First-principles data

Task: estimate the HSE06 result for one hydrogen atom at an oxygen vacancy site in amorphous InGaZnO4 with a low density of 5.53 g/cm³ (mean over 3 sites with 3 In + 1 Ga around the site) (remark: a learned potential made the glass; not checked against measurements; the RPA puts such levels lower in energy; some of its traps are shallow in r2SCAN, and may ionise in a larger cell).
Answer: (−1/+1) defect level below the bottom of the conduction band -0.32 eV and energy of the conduction band minimum relative to the (+1/-1) transition level, after any downhill hop at each charge -0.52 eV